{"formula": "tungsten mononitride", "sg": "P6_3mc", "case": "Bi-on-W substitution (site 2 of 2), 1 in 16", "xc": "DFT (r2SCAN)", "density of states within about 0.4 eV of the Fermi level [states/eV per atom]": 0.370}
{"formula": "Cs2ThH2S4", "sg": "P-1", "case": "Br-on-S substitution (next to 2 Th), 1 in 16", "xc": "hybrid DFT (HSE06)", "calculated gap between filled and empty levels [eV]": 0.511, "largest spin moment on one atom [μB]": 0.169}
{"formula": "Ir2Ga", "sg": "P2/m", "case": "neutral Ga vacancy, 24-atom cell", "xc": "DFT-PBEsol", "density of states within about 0.4 eV of the Fermi level [states/eV per atom]": 0.724}
{"formula": "TiTa3Nb2Ge3", "sg": "R3", "xc": "hybrid DFT (HSE06)", "volume [Å³/atom]": 17.9}